| Formula | Symmetry | System | Theory | Remark | Isotropic hyperfine coupling A_iso of the ⁷³Ge nucleus [MHz] | Anisotropic ⁷³Ge hyperfine coupling constant b (A∥ = a + 2b) [MHz] |
|---|---|---|---|---|---|---|
| zinc blende SiGe | F-43m | interstitial boron atom, an ordered alloy, charge 0, spin 1/2, about Cs symmetry, nucleus: Ge with 1 B at 1.98 Å and 2 Si at 2.32 Å, with the most spin | r2SCAN on HSE06 geometries | this charge is never the stable one; the isotropic part lacks core polarization | -66.4 | -21.9 |
| diamond-cubic germanium | Fd-3m | single vacancy next to an interstitial oxygen atom, at the measured lattice, charge -1, spin 1/2, about Cs symmetry, nucleus: Ge with 3 Ge at 2.46 to 2.55 Å, with the most spin | DFT-HSE06 | probably depends on the cell's size; sensitive to the k-mesh; the isotropic part lacks core polarization | -234 | -8.04 |